Simulation summary

According to DD-PBE0 on HSE06 geometries, a substitutional Ag impurity at the Zr site in monoclinic ZrO2 (charge +2, spin 1/2, about C1 symmetry, nucleus: Zr with 7 O at 2.03 to 2.28 Å, 2.17 Å from the atom with the most spin) (remark: a lower, rearranged state exists) has a C_Q(⁹¹Zr) of -22.1 MHz and a net spin within the atom's Voronoi cell of -0.013 electrons.